At the transition-state theory on ωB97M-V//r2SCAN+rVV10 level, the reaction tBuCOOH → C5H10O2(CH3)* (in which the surface's Si-C bond parts, with what it took from the surface in brackets; tBuCOOH = pivalic acid) on methylated amorphous SiO2 (a model of SiOCH), with 2.8 Si-CH3 and 1.4 OH per nm² (1.45 nm² cell, gas at 10 Pa) (remark: r2SCAN+rVV10 missed its lab check on sticking probabilities; one patch of a glass that a learned potential made; the slab may have a lower form; with estimated vibrations) shows a log10 of the net rate per site in s⁻¹ at 150 °C, for this reaction in the absence of competing ones of -31.3, a log10 of the net rate per site in s⁻¹ at 250 °C, for this reaction in the absence of competing ones of -25.6, a log10 of the net rate per site in s⁻¹ at 350 °C, for this reaction in the absence of competing ones of -21.7 and a log10 of the net rate per site in s⁻¹ at 450 °C, for this reaction in the absence of competing ones of -18.9.